First-principles data

| Formula | System | Functional | Remark | Result |
|---|---|---|---|---|
| monoclinic HfO$_2$ | defect pair of Mg incorporated on the Hf sublattice and Si incorporated on the Hf sublattice ($\mathrm{Mg_{Hf}}$–$\mathrm{Si_{Hf}}$), charge -1, spin 1/2, about C1 symmetry, nucleus: Hf with 7 O at 2.06 to 2.24 Å, 3.06 Å from the atom with the most spin | HSE06 | this charge is never the stable one | spin density integrated over the atom's Voronoi cell -0.004 electrons; d contribution to the site's PAW-sphere spin magnetisation -0.004 electrons |
| 4H-SiC | defect pair of Mg incorporated on the Si sublattice and Sc incorporated on the Si sublattice ($\mathrm{Mg_{Si}}$–$\mathrm{Sc_{Si}}$), 4H polytype, charge 0, spin 3/2, on the hexagonal site of Si and the quasi-cubic site of Si, about Cs symmetry, nucleus: Si with 4 C at 1.82 to 1.88 Å, 3.95 Å from the atom with the most spin, mean of 2 alike | DD-PBE0 on HSE06 geometries | the ground state is unsure | spin density integrated over the atom's Voronoi cell 0.007 electrons |
| Si | defect pair of substitutional Te and substitutional Te ($\mathrm{Te_{Si}}$–$\mathrm{Te_{Si}}$), charge +1, spin 1/2, about C3v symmetry, nucleus: Si with 3 Si at 2.33 to 2.34 Å and 1 Te at 2.57 Å, with the most spin, mean of 3 alike | DD-PBE0 on HSE06 geometries | probably depends on the cell's size | spin density integrated over the atom's Voronoi cell 0.079 electrons |